First-principles data

Compound & Space group & Theory & Density of electronic states g(E) within roughly 0.2 eV on either side of the Fermi level [states/eV per atom] \\
\hline
Ta$_{2}$Si & P4/nmm & DFT (LDA) & 0.481 \\
AlRu$_{5}$W$_{2}$ & Amm2 & DFT (r2SCAN) & 0.750 \\
In$_{2}$Pd$_{3}$Au & Amm2 & r2SCAN+SOC & 0.303 \\
Au$_{4}$YMg$_{3}$ & P4/mmm & MS2 & 0.407 \\